Calculated properties

Sc on Al's site next to Si on Al's site in wurtzite AlN (P63mc) (charge 0, spin 1/2, about C1 symmetry, nucleus: N with 4 Al at 1.86 to 1.90 Å, 3.58 Å from the atom with the most spin) was studied in HSE, where its isotropic ¹⁴N hfcc equals 35.9 MHz, its dipolar hyperfine coupling T of ¹⁴N (A∥ = A$_{iso}$ + 2T) equals 2.07 MHz, its e²Qq/h (¹⁴N) equals -0.15 MHz, its EFG asymmetry (V$_{xx}$ − V$_{yy}$)/V$_{zz}$ equals 0.78, its Voronoi spin population of the atom equals 0.061 electrons and its PAW-sphere s spin population of the atom equals 0.011 electrons.